| Compound | Symmetry | Theory | Calculated band gap Eg [eV] |
|---|---|---|---|
| cesium trichlorovanadate(II) (CsVCl₃) | P6₃/mmc | r2SCAN | 2.66 |
| Na3SbS4 | I-43m | G0W0 with spin-orbit coupling | 3.85 |
| Ni1 O6 Ru1 Sr2 | I4/m | r2SCAN | 0.00 |
| Ba2SrTaO6 | I4/m | HSE06 | 0.28 |